Crystal	Space group	Method	Static dielectric constant
orthorhombic Rb2HgTe2	Ibam	r²SCAN	10
LiLaTa2O7	I-4m2	r²SCAN	36